Calculated properties

| crystal | space group | method | result |
|---|---|---|---|
| KUNb6Cl18 | #146 | r2SCAN+U | energy above the convex hull 0.0 meV atom⁻¹; crystal density 3.67 g cm⁻³ |
| Ac2Sc2Ge2C | #139 | r²SCAN | Ac 6d orbital occupancy per atom 2.1; Ac 5f orbital occupancy per atom 0.4; EF-referenced center of mass of the occupied Ac 5f partial DOS -2.82 eV; Sc 3d orbital occupancy per atom 1.7; Ge 4s orbital occupancy per atom 1.4; EF-referenced center of mass of the occupied Ge 4s partial DOS -8.06 eV |
| ZrMnNiSi2 | #119 | r²SCAN | ΔEf -0.66 eV atom⁻¹ |
| Au2InAsSe4 | #1 | r2SCAN+rVV10 shifted to the HSE06 gap | n(589 nm) at 53° from the b axis 3.75; refractive index at 589 nm for light polarized at 3° to a 4.63; n (λ = 589 nm, E at 14° to c) 4.70 |
| AgPSe | Pnma | r²SCAN | elastic constant C11 108 GPa; elastic constant C12 26.2 GPa; elastic constant C13 56.9 GPa; elastic constant C22 71.9 GPa; elastic constant C23 32.8 GPa; elastic constant C33 82.0 GPa |
| YRuGa4 | #51 | r²SCAN | mean ε2 over 800–2500 nm (interband only, no Drude term) 23 |
| BaAuGe | #194 | r²SCAN | unscreened Drude plasma energy 4.28 eV; lowest principal unscreened plasma frequency 1.55 eV; lowest bulk plasmon energy 2.93 eV; width of the transparent window on the high-energy side of the plasmon 0.00 eV; localized surface plasmon resonance quality factor −ε1/ε2 at 633 nm 0.21; αs (opaque sample) 49 % |
| Sr5CaAg6 | #71 | r²SCAN | hyperbolic window width 0.00 eV; mean ε2 over 800–2500 nm (interband only, no Drude term) 3.8 |
| CaCuZn2 | #63 | r²SCAN | Ca 3d projected DOS at the Fermi level (states/eV per Ca atom) 0.52; Cu 3d projected DOS at the Fermi level (states/eV per Cu atom) 0.066; Zn 3d projected DOS at the Fermi level (states/eV per Zn atom) 0.007 |
| Ca2Pd3Ga9 | #15 | r²SCAN | plasma energy 3.41 eV; square root of the mean-square Fermi velocity 7.20 ×10⁵ m/s; ρ·λ 32.1 ×10⁻¹⁶ Ω m²; lowest free-carrier plasma energy 2.89 eV; largest principal value of ωp 3.66 eV; ρλ product along the best axis 27.6 ×10⁻¹⁶ Ω m² |
| GaAl14Si | #38 | r²SCAN | unscreened Drude plasma energy 9.48 eV; lowest principal unscreened plasma frequency 9.20 eV; lowest bulk plasmon energy 16.06 eV; localized surface plasmon resonance quality factor −ε1/ε2 at 633 nm 2.6; αs (opaque sample) 8 %; visible light transmission (VLT) through a 10 nm film 7 % |
| C11H8CdClN3S | P-1 | r2SCAN+rVV10 | Cd 4d orbital occupancy per atom 10; cadmium 4d band centre (filled states only, valence band top at zero) -6.70 eV; C 2p orbital occupancy per atom 2.7; carbon 2p band centre (filled states only, valence band top at zero) -5.02 eV; N 2p orbital occupancy per atom 3.7; nitrogen 2p band centre (filled states only, valence band top at zero) -3.87 eV |
| Cs2ReIBr5 | I4mm | r2SCAN+rVV10 | m* of holes parallel to the (001) plane 2.3 m_e; mh* (∥ c) 6.8 m_e |
| Ni4Rh3Ir4 | #71 | r²SCAN | electronic DOS at the Fermi energy 1.08 per eV per atom |
| Ca3Rh4Ge13 | #223 | r²SCAN | crystal density 6.68 g cm⁻³ |
| NpBr2Cl3 | Imm2 | r2SCAN+rVV10 shifted to the HSE06 gap | n∞ 1.92; ion-clamped dielectric constant 3.68; refractive index at a wavelength of 589 nm 2.20; Δn(λ → ∞) 0.268; birefringence value (Δn) at λ = 589 nm 0.532; lowest photon energy with direct absorption coefficient α_dir ≥ 1 μm⁻¹ 2.13 eV |